Calculated properties

TiSi (titanium monosilicide) (Pnma, no. 62), W_i diffusion, cell edges ordered b < c < a; PBEsol on r²SCAN geometries (remark: not checked against measurements); true interstitial energy above the ground-state configuration on a host lattice site: 0.78 eV
Ta5N6 (P63/mcm, no. 193), Hf_i diffusion; RPBE on r²SCAN geometries (remark: not checked against measurements); true interstitial energy above the ground-state configuration on a host lattice site: 0.25 eV